First-principles data

Within LDA, CuNi2Co [P4/mmm] (remark: doubtful: it includes the strain energy of another functional's geometry) is found to have a mixing energy relative to Ni3Co and Cu3Co in the Pm-3m structure of 36.55 meV per atom.